- MgZrAgTl (space group F-43m): r2SCAN V/N 20.7 Å^3/atom
- CaLi$_{2}$S$_{4}$Zr (space group Pc, monoclinic): SevenNet-l3i5 (machine-learned potential) formation enthalpy -1.59 eV/atom
- Cd4S3Te (space group Cm): Stillinger-Weber (force field) lowest zone-center optical phonon frequency (negative if imaginary) 74.38 cm⁻¹
- C$_{2}$HfTi (space group R$\bar{3}$m, rhombohedral), -2.25% biaxial strain in the (0001) plane: PBE density of states within about 0.2 eV of the Fermi energy 0.148 states/eV per atom, E$_{strained}$ − E$_{unstrained}$ 20.17 meV per atom, mean in-plane stress (negative in compression) -12.66 GPa
- magnesia (space group P4$_{2}$/mnm, tetragonal): PBEsol theoretical smallest valence-to-conduction band gap at the same k-point 3.381 eV; vs expt.: MgO (Fm-3m): band gap 7.67 eV (ground-state structure, not zinc-blende; at Γ)
- ZrMo3S8 (space group Pmm2), -2.4% biaxial strain in the (010) plane: PBE+D3(BJ) longest center-to-vertex distance in the Zr coordination polyhedron 2.529 Å, out-of-plane strain ε$_{⊥}$ for the (010) orientation 0.882 %
- Cs3RbPt2Cl12 (space group P-4m2): r2SCAN V/N 29.9 Å^3/atom
- AlIn$_{3}$O$_{6}$ (space group R3, rhombohedral): PBEsol (remark: doubtful) reciprocal of the direction-averaged inverse hole effective mass 1.657 m_e
- CoNiPt$_{2}$Si$_{4}$ (space group Pm, monoclinic): PBEsol shortest Co–neighbor distance in the first coordination shell 2.263 Å, longest center-to-vertex distance in the Co coordination polyhedron 2.402 Å
- O$_{3}$PrV (space group Pm$\bar{3}$m, cubic): PBEsol+U (remark: doubtful: the cell isn't fully relaxed) net magnetization 0.53 μ_B/atom
- PtSiTi (space group F$\bar{4}$3m, cubic), -1% uniaxial strain along [001]: PBE static dielectric constant κ 23.4
- Br$_{6}$Cs$_{2}$InY (space group Fm$\bar{3}$m, cubic): PBEsol (remark: without LO-TO splitting) ω$_{max}$(Γ) 187 cm⁻¹